We ran harmonic transition-state theory on r²SCAN+rVV10//rev-vdW-DF2 on the formation of C* and O* from CO* on the Ru(0001) facet with O preadsorbed at an areal density of 11.8 nm⁻² (periodic surface cell of 1.02 square nanometres) (remark: the same calculation in rev-vdW-DF2 missed its lab check on clean surfaces' barriers) and found that its decadic logarithm of the forward rate coefficient in s⁻¹ at 200 °C is -30.8, its decadic logarithm of the forward rate coefficient in s⁻¹ at 300 °C is -23.4, its decadic logarithm of the forward rate coefficient in s⁻¹ at 400 °C is -18.2, its log10 of the reverse reaction rate per site in s⁻¹ at unit coverages and 300 °C is -2.2 and its log10(s$_{r}$) at 300 °C, with s$_{r}$ the reactive sticking coefficient without blocking by the layer is -23.8. When NH$_{3}$* decomposition to NH$_{2}$* and H* on the (111) face of iridium carrying 3.1 acetylacetonate groups per square nanometer (1.61 nm² cell, acac: acetylacetonate) is calculated with harmonic transition-state theory on r²SCAN+rVV10//rev-vdW-DF2 (remark: the same calculation in rev-vdW-DF2 missed its lab check on clean surfaces' barriers; the layer rearranges into a higher form than its reference, and a lower one may exist; the layer has a lower arrangement that the search missed; the layer rearranges into a lower form than its reference; the search may have missed a lower arrangement of the layer), the decadic logarithm of the forward rate coefficient in s⁻¹ at 200 °C is 1.0, the decadic logarithm of the forward rate coefficient in s⁻¹ at 300 °C is 3.2 and the decadic logarithm of the forward rate coefficient in s⁻¹ at 400 °C is 4.7. When the breakdown of the cyclopentadienyl complex Al(N(CH$_{3}$)$_{2}$)2(Cp) into Al(N(CH$_{3}$)$_{2}$)(Cp) and N(CH$_{3}$)$_{2}$ (all adsorbed) on the aluminum/cobalt-terminated (110) face of CoAl is calculated with harmonic transition-state theory on r²SCAN+rVV10//rev-vdW-DF2 (remark: the same calculation in rev-vdW-DF2 missed its lab check on barriers; the program warned about an electronic state; the slab's lower magnetic state isn't used), the decadic logarithm of the forward rate coefficient in s⁻¹ at 200 °C is 6.1, the decadic logarithm of the forward rate coefficient in s⁻¹ at 300 °C is 7.4 and the decadic logarithm of the forward rate coefficient in s⁻¹ at 400 °C is 8.4. When the conversion of adsorbed RhCl(CO)$_{2}$ and adsorbed silicon into adsorbed Rh(CO)$_{2}$ and adsorbed SiCl on Rh(111) is calculated with harmonic transition-state theory on rev-vdW-DF2 (remark: this method missed its lab check on barriers), the log10 of the forward rate constant in site⁻¹ s⁻¹ at 200 °C and unit coverages is 8.2, the log10 of the forward rate constant in site⁻¹ s⁻¹ at 300 °C and unit coverages is 9.0, the log10 of the forward rate constant in site⁻¹ s⁻¹ at 400 °C and unit coverages is 9.5 and the log10 of the reverse reaction rate per site in s⁻¹ at unit coverages and 300 °C is 6.5.